First-principles data

| Crystal | System | Functional | Remark | Potential energy V (zero for the slab at rest with the projectile far away) [eV] |
|---|---|---|---|---|
| bare W(110) | one impact of a neutral 25 eV Xe atom, incident along the normal, on a line that passes 0.87 Å from W at the top and 0.84 Å from W 2.1 Å below the top, slab at 0 K, at the moment of the greatest force on the projectile | r2SCAN+rVV10 on r2SCAN geometries | not checked against measurements; one trajectory, not a mean | 13.02 |
| initially bare monoclinic HfO2(-111), after adding 10.7 HF per nm² | one impact of a neutral 50 eV Ar atom, incidence along the surface normal, lateral distance 1.26 Å to the H atom 0.3 Å below the top and 1.79 Å to the F atom 0.2 Å below the top, slab temperature 0 K, at peak projectile force | DFT (r2SCAN) | not checked against measurements; one trajectory, not a mean | 15.61 |